1. Cs3Au3Bi2 in R-3m, rhombohedral, temperature: 300, doping: 20: a constant relaxation time in r2SCAN with spin-orbit coupling CRTA Seebeck coefficient α at an n-type carrier density of 10²⁰ cm⁻³ and 300 K -115 μV/K, constant-relaxation-time thermoelectric power for 10²⁰ holes/cm³ at room temperature 218 μV/K
2. Mg3NiSb in P4/nmm, tetragonal: r2SCAN+rVV10 magnetic moment 0.00 μB/atom
3. Th4PaPt4Cd in P4/m: r²SCAN heat of formation -0.98 eV per atom
4. In2TeS2 in I41md, tetragonal: r2SCAN+rVV10 density 4.52 g/cm^3, energy relative to the most stable decomposition products 35 meV/atom, cohesive energy 3.41 eV per atom
5. Ba4CoFeN4 in P21/m: r²SCAN heat of formation -0.65 eV per atom
6. Ti3OsIr in I4mm, tetragonal: r²SCAN density 11.65 g/cm^3, energy relative to the most stable decomposition products 11 meV/atom, cohesive energy 6.64 eV per atom, Fermi-level density of states 0.35 per eV per atom
7. GeRuSiO6 in P-421m, tetragonal: r²SCAN volume per atom 9.2 Å³ per atom
8. Ga3AlO3 in Cmc21: r²SCAN volume per atom 15.1 Å³ per atom
9. molybdenum trisulfide (MoS3) in P-1, triclinic: r²SCAN density 3.64 g/cm^3, energy relative to the most stable decomposition products 4 meV/atom, cohesive energy 4.35 eV per atom
10. RhAs2 in Pa-3, no spin: r2SCAN+rVV10 heat of formation -0.42 eV per atom
11. Ga3Ge2 in P-3m1, trigonal: r²SCAN heat of formation 0.05 eV per atom
12. La6VN in I4mm, tetragonal: r²SCAN largest site-resolved magnetic moment 1.35 μ_B, spontaneous magnetization 0.00 T, magnitude of the spin polarisation P at the Fermi energy 0.00 %, energy by which FM order is favored over the best competing order -115 meV per magnetic atom